| Compound | Symmetry | Case | Theory | Remark | Result |
|---|---|---|---|---|---|
| B$_{2}$PAs | P$\bar{4}$m2 | at 16 GPa | LDA | - | cell volume per atom 11.3 A^3/atom |
| intermetallic Hf$_{4}$CoZn | P4/mmm | - | r²SCAN | - | density of states within about 0.4 eV of the Fermi energy 0.688 states/eV per atom; maximum phonon frequency at Γ (simulation cell) 175.6 cm-1 |
| ZnSeF | C2 | +2.4% biaxial strain in the (001) plane, other dimensions held | DD-RSH-CAM | - | calculated E$_{g}$ 3.99 eV |
| intermetallic WPt$_{2}$In | P4/mmm | - | r²SCAN | - | cell volume per atom 16.5 A^3/atom |
| intermetallic Rh$_{2}$Ni$_{3}$ | I4/mmm | - | r²SCAN | doubtful: two programs disagree under PBEsol | magnetic moment per atom 0.88 μB/atom |
| intermetallic CoCu$_{5}$ | P4/mmm | - | TASK | - | magnetic moment per atom 0.32 μB/atom |
| intermetallic Nb$_{2}$OsNiSn$_{2}$ | I$\bar{4}$2d | - | r²SCAN | - | formation energy -0.30 eV/atom |
| magnesium cadmium zinc selenide MgCd$_{2}$ZnSe$_{4}$ | P$\bar{4}$2m | - | PBEsol | - | formation energy -0.75 eV/atom |
| Ba2SrAs2 | P-3m1 | - | PET-OMat-S+D3(BJ) (machine-learned potential) | without LO-TO splitting | top zone-centre optical mode 144 cm-1 |
| intermetallic CuAuSn$_{8}$ | C222 | - | PBEsol | - | density of states within about 0.2 eV of the Fermi energy 0.458 states/eV per atom |
| ScZn$_{2}$SbO$_{6}$ | R3 | - | PBEsol+U | doubtful | hole effective mass m$_{h}$* harmonically averaged over directions 3.056 m_e |
| Nb3VP4 | P3m1 | on the lattice of Hf3VP4 | HSE06 | - | density of states within about 0.2 eV of the Fermi energy 0.616 states/eV per atom |